## NiPt2Zn3 (P-3m1)
r²SCAN results
formation energy per atom: -0.47 eV atom⁻¹

## Y2Te4SO14 (P-1)
r²SCAN results
bulk/shear modulus ratio: 1.92
longitudinal speed of sound: 4.18 km s⁻¹
transverse acoustic velocity: 2.32 km s⁻¹
average sound velocity: 2.58 km s⁻¹
Θ_D: 315 K
theoretical minimum κ_L: 0.83 W m-1 K-1

## Ti2CoCu (P4/mmm)
r²SCAN results
colour parameter L*: 71
redness (a*): 2
color parameter b*: -5
C* value in CIELAB color space: 6

## YNi4Pt (Cmmm)
r²SCAN results
interband ε_2 at 3 eV: 13
interband ε_2 at 5 eV: 6.0

## Cu2Co3Mn3O16 (Cm)
r2SCAN+U results
remark: One compound that might be among its lowest competing phases, Cu2Co3MnO8 (structure by analogy, space group P4_332, with 56 atoms in its primitive cell), went uncalculated, so the energy above the hull may be too low
energy above hull (E_hull): 207 meV atom⁻¹

## NbWB2 (Amm2)
r²SCAN results
mean Bader effective charge Q_B of Nb: 1.25 e
mean Bader effective charge Q_B of W: 0.60 e
mean Bader effective charge Q_B of B: -0.92 e

## LaAsS (I4/mmm)
r²SCAN results
volume-normalized absorption cross section of a small nanosphere in water (400–700 nm): 28 μm²/μm³
volume-normalized absorption cross section of a small nanosphere in water (700–1350 nm): 4.1 μm²/μm³

## ZrSn (Pnma)
r²SCAN results
interband ε_2 at 0.5 eV: 67
interband ε_2 at 0.75 eV: 46
interband ε_2 at 1 eV: 33
interband ε_2 at 1.25 eV: 27
interband ε_2 at 1.5 eV: 22
interband ε_2 at 2 eV: 17

## Na3MgF6 (R-3)
r²SCAN results
theoretical band gap: 0.00 eV

## PtAlCrO6 (P42nm)
HSE06 results
theoretical spin-resolved band gap (one channel): 3.15 eV

## Cs3Na2CeBr9 (P-3m1)
r2SCAN+rVV10 results
magnetic moment per atom: 0.00 Bohr magnetons per atom

## Cs2Cu2GeBr6 (C2/m)
r2SCAN + SOC results
hole-band spin splitting: 0.00 meV
valence-band linear Rashba/Dresselhaus spin-splitting coefficient: 0.00 eV Å
conduction band spin-splitting energy: 0.00 meV
conduction band spin splitting parameter α_c: 0.00 eV Å